Q: What does r2SCAN give for the (10-10) surface of GeSi7O16 [P3121] (remark: perhaps lowered by a distortion)?
A: The E_surf is 2.19 J/m2.

Task: estimate the r2SCAN result for the (0001) facet of rhombohedral V2CH [R-3m, #166] (same facet, different termination).
Answer: E_surf 2.05 J/m2